With HSE06, we obtain for TiTaMoIr (F-43m) (remark: without LO-TO splitting) a top zone-centre optical mode of 257 1/cm.

With PBEsol, we obtain for tetragonal Co<sub>2</sub>WAl<sub>3</sub> (P-4m2, #115) (remark: without LO-TO splitting) a top zone-centre optical mode of 353 1/cm.

Calculations on rhombohedral AgRhSe<sub>2</sub> (R-3m, #166) with MACE-MPA-0 (machine-learned potential) (remark: without LO-TO splitting) yield a top zone-centre optical mode of 166 1/cm.

Calculations on trigonal CdLaAu<sub>2</sub>Zn<sub>2</sub> (P-3m1, #164) with PBEsol (remark: doubtful: it relaxed to a cell whose proportions differ from the given one's by over 8%; without LO-TO splitting) yield a top zone-centre optical mode of 176 1/cm.

Calculations on K2GaBSe4 (Ama2) with PET-MAD-S 1.6 (machine-learned potential) (remark: without LO-TO splitting) yield a top zone-centre optical mode of 810 1/cm.

With optB88-vdW, we obtain for tetragonal TiMoCN (P4/mmm, #123) (remark: without LO-TO splitting) a top zone-centre optical mode of 578 1/cm.

With PBEsol, we obtain for tetragonal MnCo<sub>2</sub>InN (P4/mmm, #123) (remark: without LO-TO splitting) a top zone-centre optical mode of 532 1/cm.

Calculations on Co2NiSn (P4/mmm) with LDA (remark: without LO-TO splitting) yield a top zone-centre optical mode of 293 1/cm.

Calculations on monoclinic ZnNbVO<sub>6</sub> (Cm, #8) with PBEsol (remark: without LO-TO splitting) yield a top zone-centre optical mode of 919 1/cm.

Calculations on MgSn2Se2Te (Fmm2) with PET-OMat-S (machine-learned potential) (remark: without LO-TO splitting) yield a top zone-centre optical mode of 164 1/cm.

With PBEsol, we obtain for orthorhombic In<sub>3</sub>AlP<sub>2</sub>Sb<sub>2</sub> (Amm2, #38) (remark: without LO-TO splitting) a top zone-centre optical mode of 355 1/cm.

Calculations on cubic LuNi<sub>4</sub>Cu<sub>3</sub>O<sub>12</sub> (Im-3, #204) with SevenNet-0 (machine-learned potential) (remark: without LO-TO splitting) yield a top zone-centre optical mode of 522 1/cm.

With BLYP, we obtain for orthorhombic WNbPt<sub>2</sub> (Cmmm, #65) (remark: without LO-TO splitting) a top zone-centre optical mode of 180 1/cm.

Calculations on rhombohedral PbZrN<sub>2</sub> (R-3m, #166) with PET-OMAD-S (machine-learned potential) (remark: without LO-TO splitting) yield a top zone-centre optical mode of 529 1/cm.

With MACE-MPA-0 (machine-learned potential), we obtain for monoclinic Sc<sub>5</sub>NbRu<sub>8</sub>In<sub>2</sub> (P2/m, #10) (remark: without LO-TO splitting) a top zone-centre optical mode of 239 1/cm.

With MACE-MPA-0 (machine-learned potential), we obtain for cubic Ca<sub>3</sub>IrO<sub>6</sub> (Fm-3m, #225) (remark: without LO-TO splitting) a top zone-centre optical mode of 810 1/cm.